Q: What does CCSD(T)//ωB97X-D3(BJ) give for the gas-phase reaction RuO4 + Si(OH)(NH2)3 → RuO3(OSi(NH2)3)(OH) (second reactant: a molecular model of a silanol on nitride; surface modeled: silicon nitride) (remark: not checked against measurements; its basis overbinds saddles with such heavy atoms, so the barrier is probably too low)?
A: The singlet TS enthalpy relative to isolated reactants (T = 298 K) is 106.4 kJ mol⁻¹.

Q: What does dielectric-dependent range-separated hybrid r2SCAN give for O₂ occupying one S site in an unsupported 1T-phase HfS₂ monolayer (remark: the same atoms are lower as another defect; one charge is never the lowest in HSE06 (negative U); such values missed their lab check)?
A: The (2+/+) level relative to the valence band maximum is 0.58 eV, the (2+/+) level's depth below the conduction band minimum is 2.47 eV and the charge-state transition energy E(+2/+1) on the absolute vacuum scale is -6.91 eV.

Q: What does rev-vdW-DF2 give for the reaction Ru(cymene)(chd)* → Ru(cyclo[C(CH(CH3)2)CHCHC(CH2)CHCH])(chd)* + H* on Ru(0001) precovered with 3.8 NH per nm² (1.59 nm² cell, chd: 1,3-cyclohexadiene, cymene: p-cymene) (remark: this method missed its lab check on clean surfaces' barriers)?
A: The Ea from the adsorbed reactant is 0.38 eV.

Task: estimate the r2SCAN+rVV10 result for an antiparallel bilayer of PtS2 on GaS with its upper layer shifted 5/12 of the cell's long diagonal from AbbA AcB stacking (sites lettered from the bottom, anions in capitals, strained to a common lattice, AbbA BaC is at 1/3) (remark: not checked against measurements).
Answer: stacking energy relative to AbbA BaC 8.19 meV per unit cell, vertical distance between the nearest atomic planes of adjacent layers 3.178 Å and potential step (top vacuum minus bottom vacuum) -99.4 mV